| formula | space group | case | functional | remark | result |
|---|---|---|---|---|---|
| LiAl5Sb5I | Pmn21 | - | HSEsol | - | cell volume per atom 29 Å³ per atom |
| Ge4Se3S | Pmn21 | Br on Se's site | the study of a defect (r2SCAN, against HSE06's band edges) | - | defect formation enthalpy at mid-gap EF under the growth conditions most favourable to the defect 1.12 eV |
| LiMo3Re3Te8 | P1 | - | r2SCAN+rVV10 | - | cell volume per atom 24 Å³ per atom |
| ThHfC2 | #166 | - | r²SCAN | - | weighted surface energy γ̄ (Wulff shape) 1.17 J m⁻²; percentage area of the main crystallographic form in the equilibrium habit 92 %; degree of flatness of the equilibrium particle shape 1; elongation of the equilibrium crystal habit 1.04; Wulff crystal sphericity 0.83; formation energy of a 5 nm nanoparticle -0.419 eV/atom |
| Zr2Sn5Te2 | #139 | - | r²SCAN | - | mass density 7.12 g/cm^3; decomposition energy (negative if stable) 169 meV per atom; atomisation energy per atom 3.91 eV/atom; density of states at the Fermi level 0.29 per eV per atom |
| HfN2 | #205 | - | TASK | - | TASK-calculated energy separation between the lowest direct gap and the fundamental gap 0.81 eV |
| Cs3Sc2H9 | #167 | - | r²SCAN | - | cell volume per atom 19 Å³ per atom |
| Ti2AlN | #194 | (10-10) facet | r²SCAN | - | γ_surf 1.9 J m⁻² |
| ZnIn5Al3SnN10 | #1 | - | r²SCAN | - | bulk elastic modulus 161 GPa |
| Ca3GeI2 | C2/m | - | r2SCAN+rVV10 | - | bulk elastic modulus 27 GPa |
| Ba3(O2)4 | #2 | - | r2SCAN+rVV10 | - | theoretical bandgap energy 0.6 eV |
| LiNb6O12 | #1 | - | r²SCAN | - | cell volume per atom 11 Å³ per atom |
| CuInPb2 | #63 | - | r²SCAN | - | mass density 9.82 g/cm^3; decomposition energy (negative if stable) 71 meV per atom; atomisation energy per atom 2.94 eV/atom; density of states at the Fermi level 0.42 per eV per atom |
| NaSr2BiTe | #129 | - | r2SCAN+rVV10 | - | mass density 5.08 g/cm^3; decomposition energy (negative if stable) 39 meV per atom; atomisation energy per atom 3.34 eV/atom |
| In2Ti5O12 | #12 | - | r²SCAN | - | theoretical bandgap energy 2.2 eV |
| CsNa2Sb | #225 | - | HSE06+D3 | - | ΔHf -0.5 eV/atom |
| olivine-type MgAl2S4 | - | - | HSE | - | magnetic moment 0.0 Bohr magnetons per atom |
| Cs2Mg2RhSb3O12 | #81 | - | HSE | - | theoretical direct gap Eg^dir 3.12 eV |
| Cs2BaMgH6 | Fm-3m | - | r²SCAN | - | ΔHf -0.4 eV/atom |
| LuAgSi2O6 | #15 | - | HSE | - | ΔHf -2.7 eV/atom |
| In(SeH)Se | Cc | - | r²SCAN | - | cell volume per atom 25 Å³ per atom |
| H-LaBO3 | #11 | (110) facet | r²SCAN | - | VBM depth below vacuum 6.1 eV |
| Sr2TaO4 | #139 | - | r2SCAN+rVV10 | - | cell volume per atom 14 Å³ per atom |
| Ti4Mo2Tc3 | #164 | - | r²SCAN | - | mean energy for a set of vacant lattice sites 2.75 eV |
| NiCoTe2 | #164 | (01-11) facet | r²SCAN | - | E_vac − EF 4.8 eV |
| KIr2PtGa4 | P4/mmm | - | r²SCAN | - | bulk elastic modulus 120 GPa |
| Tm6Ni3Zn2 | #139 | - | r²SCAN | 4f moments left out; the magnetic order is undecided | magnetic moment 0.0 Bohr magnetons per atom |
| BiIr2O6 | #162 | - | HSE | - | theoretical direct gap Eg^dir 0.81 eV |
| Cr2MnC2 | #63 | - | GGA-PBEsol | - | cell volume per atom 9 Å³ per atom |
| W6B4N13 | #174 | - | r²SCAN | - | cell volume per atom 11 Å³ per atom |
| AgTe3 | #229 | - | r2SCAN+rVV10 | - | magnetic moment 0.0 Bohr magnetons per atom |
| Y2SeS2 | C2/c | - | r2SCAN+rVV10 | - | cell volume per atom 26 Å³ per atom |